Calculations on reacted SiMeCl3 (split into CH3Cl2Si (on Ti) and Cl (on Ti)) on pristine TiN(100) (surface coverage 0.86 nm⁻²) with r²SCAN on r²SCAN+rVV10 geometries (remark: other products may be lower) yield a work function with the adsorbate of 3.92 eV.